DFT results

Within optB86b-vdW, the (110) facet of B1 ZrC (film thickness 8.3 Å) is found to have an E$_{vac}$ − E$_F$ of 3.78 eV. In the lab, ZrC (Fm-3m) shows a work function of 3.8 eV.
Within GGA-PBE, the (100) surface of Pt5PdSi3 (C2) (6.1 Å film) is found to have an E$_{vac}$ − E$_F$ of 5.10 eV.
The (11$\bar{2}$0) facet of trigonal PtSb$_2$ (P$\bar{3}$m1) (film thickness 5.9 Å) was studied in GGA-PBE, where its E$_{vac}$ − E$_F$ equals 4.75 eV.
Within revPBE, the (100) facet of orthorhombic Ni$_2$GeSi (Pmn2$_1$) (film thickness 10.2 Å) is found to have an E$_{vac}$ − E$_F$ of 4.55 eV.
The (110) facet of L21 MnFe$_2$Si (film thickness 5.8 Å) was studied in GGA-PBEsol, where its E$_{vac}$ − E$_F$ equals 4.89 eV.
The (11-20) surface of ScInN2 (R-3m) (4.9 Å film) was studied in GGA-PBE, where its E$_{vac}$ − E$_F$ equals 4.15 eV.
Within r2SCAN meta-GGA, the (001) facet of osbornite (TiN) (film thickness 4.2 Å) is found to have an E$_{vac}$ − E$_F$ of 2.46 eV. As measured, TiN (Fm-3m) has a work function of 3.74 eV.
Within GGA-PBEsol, the (0001) facet of hexagonal Mg$_3$Au (P6$_3$/mmc) (film thickness 12.7 Å) is found to have an E$_{vac}$ − E$_F$ of 3.38 eV.